Calculated properties

[optB88-vdW//rev-vdW-DF2] reaction Ru(Me-amd)2(CO)2* → Ru(Me-amd)2(CO)* + CO* on Ru(0001) precovered with 5.0 CH3 per nm², 1.59 nm² cell, Me-amd: N,N'-dimethylacetamidinate (remark: the same calculation in rev-vdW-DF2 missed its lab check on clean surfaces' barriers; the clean surface was searched harder than the layer; it binds differently on the clean surface): ΔEa,app (covered − clean), with gas-phase reference states = 2.49 eV
[RPBE//rev-vdW-DF2] reaction MoH2Cp2* + H* → MoH2(Cp)* + CpH* on Mo(321) precovered with 10.8 H per nm², lateral cell area: 1.67 nm² (remark: a lower path, on which other bonds change too, may exist; only an estimate, as no saddle converged; the clean surface's cell may differ in width; the clean surface's value is doubtful): ΔEa,app (covered − clean), with gas-phase reference states = 2.08 eV
[rev-vdW-DF2] reaction Rh(EtCp)(cod)* → Rh(EtCp)* + cod* on Rh(111) precovered with 5.7 CO per nm², 1.57 nm² cell, cod: 1,5-cyclooctadiene (remark: this method missed its lab check on clean surfaces' barriers; the barrier may be too high, as the path starts above the reactants' lowest state; DFT didn't follow the whole path; the clean surface's value is doubtful): ΔEa,app (covered − clean), with gas-phase reference states = -0.53 eV